Ir₃Pt₂Tl₂KTe₁₀ in C2/m, temperature: 300; hybrid DFT (HSE06) (remark: k-mesh untested); lattice thermal conductivity (LTC) along the highest-LTC direction, HSE06-BTE, 300 K 1.16 W m-1 K-1; direction-averaged LTC in the isotopically pure limit at 300 K (phonon BTE at the HSE06 level) 0.77 W m-1 K-1; a-axis lattice thermal conductivity at 300 K (BTE, HSE06) 1.16 W m-1 K-1; bb component of the lattice thermal conductivity tensor at 300 K (BTE with HSE06 force constants) 1.00 W m-1 K-1; lattice part of the thermal conductivity parallel to c at 300 K (Boltzmann transport theory, HSE06 hybrid DFT) 0.37 W m-1 K-1
TaCuO₃ in R3̄c, temperature: 300; hybrid DFT (HSE06); lattice thermal conductivity (LTC) along the highest-LTC direction, HSE06-BTE, 300 K 6.25 W m-1 K-1; direction-averaged LTC in the isotopically pure limit at 300 K (phonon BTE at the HSE06 level) 5.64 W m-1 K-1; relative contribution of four-phonon processes to the scattering of heat-carrying modes at 300 K, from the Boltzmann transport equation with HSE06 17.6 %; phonon mean free path at 50% cumulative lattice thermal conductivity at 300 K (BTE, HSE06) 10.8 nm; a-axis lattice thermal conductivity at 300 K (BTE, HSE06) 5.30 W m-1 K-1; bb component of the lattice thermal conductivity tensor at 300 K (BTE with HSE06 force constants) 5.30 W m-1 K-1
Cu₂Sr₄O₇ in C2/m, temperature: 300; hybrid DFT (HSE06); lattice thermal conductivity (LTC) along the highest-LTC direction, HSE06-BTE, 300 K 2.43 W m-1 K-1; direction-averaged LTC in the isotopically pure limit at 300 K (phonon BTE at the HSE06 level) 2.12 W m-1 K-1; relative contribution of four-phonon processes to the scattering of heat-carrying modes at 300 K, from the Boltzmann transport equation with HSE06 7.1 %; phonon mean free path at 50% cumulative lattice thermal conductivity at 300 K (BTE, HSE06) 19.0 nm; a-axis lattice thermal conductivity at 300 K (BTE, HSE06) 1.98 W m-1 K-1; bb component of the lattice thermal conductivity tensor at 300 K (BTE with HSE06 force constants) 1.94 W m-1 K-1
magnesium metasilicate in Pbcn; hybrid DFT (HSE06); lattice thermal conductivity (LTC) along the highest-LTC direction, HSE06-BTE, 300 K 7.52 W m-1 K-1
BaLiN in Pca2₁, temperature: 300; hybrid DFT (HSE06); lattice thermal conductivity (LTC) along the highest-LTC direction, HSE06-BTE, 300 K 4.77 W m-1 K-1; direction-averaged LTC in the isotopically pure limit at 300 K (phonon BTE at the HSE06 level) 2.77 W m-1 K-1; relative contribution of four-phonon processes to the scattering of heat-carrying modes at 300 K, from the Boltzmann transport equation with HSE06 8.0 %; phonon mean free path at 50% cumulative lattice thermal conductivity at 300 K (BTE, HSE06) 9.9 nm; a-axis lattice thermal conductivity at 300 K (BTE, HSE06) 1.79 W m-1 K-1; bb component of the lattice thermal conductivity tensor at 300 K (BTE with HSE06 force constants) 4.77 W m-1 K-1
Cu₃O₄ in P4/m, temperature: 300; hybrid DFT (HSE06) (remark: without scattering by spins, k-mesh untested); lattice thermal conductivity (LTC) along the highest-LTC direction, HSE06-BTE, 300 K 137.21 W m-1 K-1; direction-averaged LTC in the isotopically pure limit at 300 K (phonon BTE at the HSE06 level) 57.71 W m-1 K-1; a-axis lattice thermal conductivity at 300 K (BTE, HSE06) 15.62 W m-1 K-1; bb component of the lattice thermal conductivity tensor at 300 K (BTE with HSE06 force constants) 15.62 W m-1 K-1; lattice part of the thermal conductivity parallel to c at 300 K (Boltzmann transport theory, HSE06 hybrid DFT) 137.21 W m-1 K-1
BeSiO₃ in Aem2, temperature: 300, grain: 20; hybrid DFT (HSE06); lattice thermal conductivity (LTC) along the highest-LTC direction, HSE06-BTE, 300 K 43.51 W m-1 K-1; direction-averaged LTC in the isotopically pure limit at 300 K (phonon BTE at the HSE06 level) 35.21 W m-1 K-1; relative contribution of four-phonon processes to the scattering of heat-carrying modes at 300 K, from the Boltzmann transport equation with HSE06 8.4 %; phonon mean free path at 50% cumulative lattice thermal conductivity at 300 K (BTE, HSE06) 123.2 nm; a-axis lattice thermal conductivity at 300 K (BTE, HSE06) 26.23 W m-1 K-1; bb component of the lattice thermal conductivity tensor at 300 K (BTE with HSE06 force constants) 35.46 W m-1 K-1
zinc germanium nitride in I4̄2d, temperature: 300; hybrid DFT (HSE06); lattice thermal conductivity (LTC) along the highest-LTC direction, HSE06-BTE, 300 K 70.60 W m-1 K-1; direction-averaged LTC in the isotopically pure limit at 300 K (phonon BTE at the HSE06 level) 71.76 W m-1 K-1; relative contribution of four-phonon processes to the scattering of heat-carrying modes at 300 K, from the Boltzmann transport equation with HSE06 3.2 %; phonon mean free path at 50% cumulative lattice thermal conductivity at 300 K (BTE, HSE06) 310.7 nm; a-axis lattice thermal conductivity at 300 K (BTE, HSE06) 62.95 W m-1 K-1; bb component of the lattice thermal conductivity tensor at 300 K (BTE with HSE06 force constants) 62.95 W m-1 K-1